Simulation summary

magnesium monoxide, substitutional N impurity at the O site next to a Mg monovacancy, charge +1, spin 1, about Cs symmetry, nucleus: Mg with 6 O at 2.03 to 2.26 Å, 2.81 Å from the atom with the most spin, mean of 2 alike by r²SCAN on HSE06 geometries (remark: the isotropic part lacks core polarization) -> A_iso(²⁵Mg) -1.21 MHz, b(²⁵Mg) = (A∥ − a)/2 -0.28 MHz
gallium monophosphide, substitutional Mg impurity at the Ga site next to an interstitial H atom, charge -1, spin 1/2, about Cs symmetry, nucleus: Mg with 1 H at 2.13 Å and 4 P at 2.44 to 2.49 Å, part of the defect, 3.92 Å from the atom with the most spin by r²SCAN on HSE06 geometries (remark: this charge is never the stable one; the isotropic part lacks core polarization) -> A_iso(²⁵Mg) -6.76 MHz, b(²⁵Mg) = (A∥ − a)/2 -0.54 MHz
aluminium nitride, substitutional Mg impurity at the Al site next to an interstitial H atom, charge -1, spin 1/2, about Cs symmetry, nucleus: Mg with 4 N at 2.02 to 2.05 Å, part of the defect, 2.32 Å from the atom with the most spin by r²SCAN on HSE06 geometries (remark: this charge is never the stable one; the isotropic part lacks core polarization) -> A_iso(²⁵Mg) -0.57 MHz, b(²⁵Mg) = (A∥ − a)/2 -0.17 MHz
β-gallium sesquioxide (#12), substitutional Al impurity at the Ga site next to a substitutional Mg impurity at the Ga site, charge +1, spin 1, on the Ga site with 6 O at a mean 2.00 Å and the Ga site with 6 O at a mean 2.00 Å, about C1 symmetry, nucleus: Mg with 6 O at 1.96 to 2.16 Å, part of the defect, 2.14 Å from the atom with the most spin by PBEsol on HSE06 geometries (remark: the isotropic part lacks core polarization) -> A_iso(²⁵Mg) 1.61 MHz, b(²⁵Mg) = (A∥ − a)/2 0.05 MHz
diamond (carbon), Ge at a substitutional site next to Mg at a substitutional site, charge -1, spin 1/2, about Cs symmetry, nucleus: Mg with 9 C at 1.81 to 2.22 Å and 1 Ge at 2.25 Å, part of the defect, 1.81 Å from the atom with the most spin by HSE06 hybrid DFT (remark: the isotropic part lacks core polarization) -> A_iso(²⁵Mg) 5.18 MHz, b(²⁵Mg) = (A∥ − a)/2 -1.86 MHz
corundum (aluminum(III) oxide), substitutional Mg impurity at the Al site next to a substitutional Mg impurity at the Al site, charge -1, spin 1/2, about C1 symmetry, nucleus: Mg with 6 O at 1.95 to 2.06 Å, part of the defect, 2.02 Å from the atom with the most spin by r²SCAN on HSE06 geometries (remark: the isotropic part lacks core polarization) -> A_iso(²⁵Mg) 1.81 MHz, b(²⁵Mg) = (A∥ − a)/2 -0.26 MHz
BN (F-43m), Mg on B's site next to a vacancy of B, charge -1, spin 1/2, about C1 symmetry, nucleus: Mg with 4 N at 1.86 to 1.97 Å, part of the defect, 2.81 Å from the atom with the most spin by HSE06 hybrid DFT (remark: the ground state is unsure; the isotropic part lacks core polarization) -> A_iso(²⁵Mg) 0.06 MHz, b(²⁵Mg) = (A∥ − a)/2 -0.12 MHz
monoclinic HfO2 (P21/c), Mg on Hf's site next to W on Hf's site, charge -1, spin 1/2, about C1 symmetry, nucleus: Mg with 7 O at 2.04 to 2.46 Å, part of the defect, 3.19 Å from the atom with the most spin by PBEsol on HSE06 geometries (remark: the isotropic part lacks core polarization) -> A_iso(²⁵Mg) -2.26 MHz, b(²⁵Mg) = (A∥ − a)/2 -0.19 MHz